Calculations on MgPt₄CuAl₂ in R-3m with DFT (r2SCAN) yield a permittivity at 633 nm (ε1) of -5.6 and a permittivity at 633 nm (ε2) of 9.4.